- h-BN, magnesium–oxygen complex (Mg_B–O_N), at the measured lattice, charge -1, spin 1/2, about Cs symmetry, nucleus: N with 3 B at 1.43 to 1.45 Å, 4.11 Å from the atom with the most spin, mean of 2 alike: r²SCAN on HSE06 geometries e²Qq/h (¹⁴N) 0.19 MHz, net unpaired spin inside the atomic Voronoi polyhedron 0.001 electrons
- AlN, calcium–scandium complex (Ca_Al–Sc_Al), charge 0, spin 1/2, about C1 symmetry, nucleus: N with 4 Al at 1.86 to 1.90 Å, 2.79 Å from the atom with the most spin: r²SCAN on HSE06 geometries e²Qq/h (¹⁴N) 0.10 MHz, net unpaired spin inside the atomic Voronoi polyhedron 0.059 electrons
- zircon-type O4SiZr, nitrogen on the oxygen site (N_O), charge +3, spin 1, about C1 symmetry, nucleus: N with 1 O at 1.29 Å and 2 Zr at 2.54 to 2.89 Å, part of the defect and with the most spin: r²SCAN on HSE06 geometries (remark: this charge is never the stable one; a lower, rearranged state exists) e²Qq/h (¹⁴N) 2.66 MHz, net unpaired spin inside the atomic Voronoi polyhedron 1.477 electrons
- GaN, cadmium–zinc complex (Cd_Ga–Zn_Ga), charge 0, spin 1, about C1 symmetry, nucleus: N with 2 Ga at 1.91 to 1.93 Å, 1 Zn at 2.02 Å and 1 Cd at 2.17 Å, with the most spin: r²SCAN on HSE06 geometries e²Qq/h (¹⁴N) 2.52 MHz, net unpaired spin inside the atomic Voronoi polyhedron 0.480 electrons
- sapphire (Al2O3), magnesium–nitrogen complex (Mg_Al–N_O), charge 0, spin 1, about C1 symmetry, nucleus: N with 3 Al at 1.91 to 2.25 Å and 1 Mg at 2.30 Å, part of the defect and with the most spin: r²SCAN on HSE06 geometries e²Qq/h (¹⁴N) -6.03 MHz, net unpaired spin inside the atomic Voronoi polyhedron 1.534 electrons